Calculated properties

With RPBE, we obtain for Si at the Σ9 (111)/(-1-15)[1-10] asymmetric tilt grain boundary in fcc Cu (one solute atom per 1.00 nm²) (remark: only its sign in r2SCAN was checked against measurements) a Rice-Wang change in the work of separation per solute atom (negative if embrittling) (solute left where the cleavage finds it) of 0.02 eV.
Calculations on bcc Mo Σ3 (111)[1-10] symmetric tilt grain boundary containing Y solute (one solute per 0.69 nm² of boundary area) with RPBE (remark: only its sign in r2SCAN was checked against measurements) yield a Rice-Wang change in the work of separation per solute atom (negative if embrittling) (solute left where the cleavage finds it) of -0.27 eV.